Computed values

Task: estimate the HSE result for the (100) KHS surface [Cmcm, #63] (7.0 Å thin film).
Answer: calculated E_g (direct) 4.040 eV

Task: estimate the HSEsol+SOC result for the (11-20) Hg₃S₂Se surface [P3m1, #156] (6.3 Å thin film).
Answer: calculated E_g (direct) 1.539 eV

Q: What does HISS give for a sheet of CaSn2O3 [Pnma] (2 layers)?
A: The calculated E_g (direct) is 2.744 eV.

Q: What does HSE give for RaCoN₃ (radium cobalt nitride) [C2/m, #12]?
A: The calculated E_g (direct) is 0.752 eV.

Q: What does HSE12 give for a (010) slab of BaZnO₂ (barium zinc oxide) [Pna2₁, #33] (7.3 Å thin film)?
A: The calculated E_g (direct) is 3.974 eV.

Task: estimate the TM result for a (010) slab of CsZnAs (cesium zinc arsenide) [C2/m, #12] (8.3 Å thin film).
Answer: calculated E_g (direct) 0.863 eV

Q: What does HISS give for the (010) surface of Sc3Ga2N5 [Immm] (8.9 Å film)?
A: The calculated E_g (direct) is 2.607 eV.

Q: What does rev-vdW-DF2 give for a sheet of AsP5 [Cm] (2 layers)?
A: The calculated E_g (direct) is 0.470 eV.

Task: estimate the r²SCAN result for a (110) slab of Zn-Ga-Bi compound ZnGaBi [F-43m, #216] (9.3 Å thin film).
Answer: calculated E_g (direct) 0.476 eV

Q: What does HISS+SOC give for Cs₂SiH₆ [P-3m1, #164]?
A: The calculated E_g (direct) is 3.764 eV and the hole eff. mass (directional harmonic avg.) is 1.503 m0.

Task: estimate the N12-SX result for the (11-20) Ca₂Cu₂PAs surface [P-6m2, #187] (6.1 Å thin film).
Answer: calculated E_g (direct) 1.195 eV

Task: estimate the HSE result for the (11-20) ScPbIO₆ surface [P312, #149] (5.4 Å thin film).
Answer: calculated E_g (direct) 3.657 eV

Task: estimate the HSE result for CsAuC₂ (cesium gold carbide) [P4/mmm, #123].
Answer: calculated E_g (direct) 2.892 eV

Task: estimate the HISS result for the (101) ScCuOS surface [P4/nmm, #129] (9.9 Å thin film).
Answer: calculated E_g (direct) 3.218 eV

Q: What does r²SCAN give for the (010) surface of Cd3S2Te [Imm2] (12.8 Å film)?
A: The calculated E_g (direct) is 1.325 eV.

Task: estimate the HSE result for KBiTe2 [R-3m].
Answer: calculated E_g (direct) 1.861 eV